Calculations on Cd4SSe2Te(100) in I-42m (t_film = 6.1 Å) with r²SCAN yield a surface energy of 0.38 J/m2.

Calculations on Al at the Ga position (AlGa) in Mg3Ga in Pmmn (1 out of 8) with LDA (remark: doubtful: it includes the strain energy of another functional's geometry) yield a substitution energy of 0.36 eV.

Calculations on the (010) face of GaTaO4 (gallium orthotantalate) in Pna2_1 (t_film = 9.3 Å) with GGA-PBEsol yield an ionization energy of 8.04 eV.

Calculations on Ta2NbAl9 in I4/mmm with r2SCAN+rVV10 yield a density of states within about 0.4 eV of the Fermi level of 0.158 states/eV per atom.

With GGA-PBEsol, we obtain for S at the O position (SO) in UOTe (uranium oxide telluride) in P4/nmm (1 out of 8) a substitution energy of 4.06 eV.

With v2-sregTM, we obtain for TaMo2B2(100) in P4/mbm (t_film = 9.1 Å) a computed band gap of 0.00 eV.

Calculations on a neutral native Mn interstitial (Mn_i) in Mn2SnS6 in C2/m (27-atom supercell, referenced to the pure elements) with r2SCAN+rVV10 yield a formation energy of -1.44 eV.

With HSE, we obtain for Sc3IrGa2Al3(10-10) in P-62m (t_film = 23.0 Å) a work function of 3.68 eV.